| Formula | Symmetry | System | Method | Remark | Result |
|---|---|---|---|---|---|
| YZnNiGe2 | F222 | - | DFT-PBEsol | - | calculated band gap 0.00 eV |
| HfNiCuIn | F-43m | -3% biaxial strain in the (001) plane | PET-OMat-S (machine-learned potential) | - | energy relative to the unstrained cell 11.73 meV/atom; mean in-plane stress, positive in tension -3.973 GPa |
| Ga₄InAlP₄Sb₂ | No. 1 | - | r²SCAN+SOC | - | electron effective mass 0.23 m_e |
| CsCl-type GaCo | - | +3% (111) biaxial strain | MACE-MPA-0 (machine-learned potential) | - | energy relative to the unstrained cell 21.48 meV/atom; mean in-plane stress, positive in tension 8.995 GPa |
| intermetallic Fe₇Co | No. 229 | - | DFT-r2SCAN | - | density of states within about 0.2 eV of the Fermi level 0.660 states/eV per atom; spin polarisation near the Fermi level -59.92 %; largest spin moment on one atom 2.787 μB |
| Sb₂GeO₅ | No. 36 | - | MACE-MPA-0 (machine-learned potential) | - | formation energy -1.57 eV/atom |
| Ga₃InSbAs₃ | No. 6 | - | MACE-MPA-0 (machine-learned potential) | without LO-TO splitting | highest zone-center phonon 234 cm-1 |
| intermetallic IrRh | No. 187 | - | DFT-HSE06 | - | calculated band gap 0.00 eV |